Calculated properties

GaRu3C [Pm-3m], in the unit cell of Co3GaC by MACE-MPA-0 (machine-learned potential) => G_Hill 251.6 GPa, Young's modulus (Voigt–Reuss–Hill average) 676.6 GPa, C11 1193 GPa, C12 493.9 GPa, C44 201.3 GPa, Hill-averaged Poisson ratio 0.345
Ba2SrAl2SnO9 [P-3m1], +0.75% biaxial strain in the (0001) plane by DFT-r2SCAN => D(E) averaged from about 0.4 eV below to about 0.4 eV above EF 0.698 states/eV per atom, E(ε) − E(0) 1.166 meV per atom, mean in-plane normal stress in the tension-positive convention 2.319 GPa
ordered In0.375Ga0.625Se0.625S0.375 [P3m1] by PET-OMat-S+D3(BJ) (machine-learned potential) => C44 9.84 GPa, Hill-averaged Poisson ratio 0.261
IrFeHf2 [P4/mmm] by DFT (LDA) => net spin moment 0.18 μB/atom
ordered Mg0.6Hg0.4S0.2Te0.8 [R3m] by vdW-DF-C09 => harmonic average of the effective mass of holes over crystal directions 0.191 m_0
Ge5Si10C [P3m1], (0001) in-plane biaxial strain of -1% by PET-OMAD-S (machine-learned potential) => E(ε) − E(0) 2.465 meV per atom, mean in-plane normal stress in the tension-positive convention -2.022 GPa
SnAuAgO2 [C2/c] by MACE-MPA-0 (machine-learned potential) => volume 17.5 A^3/atom
CoLaSi2 [Cmcm], in the unit cell of LaCoGe2 by DFT-r2SCAN => D(E) averaged from about 0.2 eV below to about 0.2 eV above EF 0.571 states/eV per atom
AuCs2Sb [Cmcm] by DFT-r2SCAN => volume 42.7 A^3/atom
ordered MgSe0.25S0.25Te0.5 [Aem2] by DFT-HSE06 => calculated electronic band gap 3.04 eV
Bi3Mg4K [R-3m] by MS2 => calculated electronic band gap 0.00 eV
PbNiFe2 [P4/mmm] by MS1 => calculated electronic band gap 0.00 eV
Ni3Pt2Fe2 [Cmmm], under uniaxial strain of +1% in the [100] direction by PBEsol+DMFT => largest long-lived d-shell local moment in the paramagnetic state 2.232 μB, largest equal-time local magnetic moment of any d shell 2.597 μB
AuRh2Ge [Fm-3m] by DFT-HSE06 => volume 14.7 A^3/atom
BiPb4SbBr2 [P-1] by DFT-HSE06 => calculated electronic band gap 0.00 eV
Ag3PS4 [Pmn21], -3.6% axial strain along [010] at fixed cross-section by DFT-PBEsol => E(ε) − E(0) 7.726 meV per atom, applied uniaxial stress (σ > 0 for tension) -3.256 GPa
Ni3PdTi2HfP4 [Pm] by MACE-MPA-0 (machine-learned potential) => formation energy -0.92 eV per atom
Au7Al [Fm-3m] by DFT-r2SCAN => D(E) averaged from about 0.2 eV below to about 0.2 eV above EF 0.267 states/eV per atom
SnGeO2 [Pc], +1% biaxial strain in the (010) plane, other dimensions held by r2SCAN+rVV10 => median optical excitation energy 5.024 eV, E(ε) − E(0) 0.362 meV per atom, mean in-plane normal stress in the tension-positive convention 0.692 GPa
C6H18AlCl3N2 [Pnma], under uniaxial strain of +1% in the [100] direction by r2SCAN+D3(BJ) => calculated smallest valence-to-conduction band gap at the same k-point 6.681 eV
CdCa3O4 [Pmmm] by MACE-MPA-0 (machine-learned potential) => bulk modulus 107 GPa
Mo4Cr2Ta3 [P-3m1], under uniaxial strain of +2.25% in the [1-100] direction by optPBE-vdW => D(E) averaged from about 0.2 eV below to about 0.2 eV above EF 0.616 states/eV per atom
ordered Mg0.25Hg0.75S [R3m], under uniaxial strain of -1% in the [1-100] direction by TM => calculated smallest valence-to-conduction band gap at the same k-point 0.167 eV
TaNaAgLiTe4 [P222] by DFT-HSE06 => calculated smallest valence-to-conduction band gap at the same k-point 2.300 eV
HgMg4S5 [I-4], +4.5% uniaxial strain along [110] by DFT-HSE06 => effective mass of electrons 0.28 m_0
Sc6WO12 [R-3], +2% uniaxial strain along [1-100], other dimensions held by DFT-PBEsol (remark: doubtful) => effective mass of electrons 4.17 m_0
Ag7Ge [Fm-3m], +1% biaxial strain in the (001) plane by DFT-r2SCAN => calculated electronic band gap 0.00 eV
Li2UO4 [Cmmm] by DFT-PBEsol => lowest zone-center optical phonon frequency (negative if imaginary) -96.20 cm^-1, average high-frequency dielectric constant 3.926, zero-frequency electronic refractive index (directional average) 1.982
SrAsH [R3m], (0001) in-plane biaxial strain of +0.75% by r2SCAN-L => harmonic average of the effective mass of holes over crystal directions 0.305 m_0, median optical excitation energy 4.354 eV, E(ε) − E(0) 0.435 meV per atom, mean in-plane normal stress in the tension-positive convention 0.554 GPa
CoPt4Fe5 [P4/mmm] by HSEsol => calculated electronic band gap 0.00 eV
wurtzite CdSe, [0001]–[11-20] shear strain: +2.25% by DFT-HSE06 => average nearest-neighbor distance ⟨dNN⟩ 2.657 Å, distance from selenium to the closest atom in its first coordination shell 2.657 Å, longest Se bond length in the first coordination shell 2.665 Å
ZnHgCdSe3 [P3m1] by DFT (LDA) (remark: without LO-TO splitting) => maximum zone-center phonon frequency (no LO-TO splitting) 241 cm^-1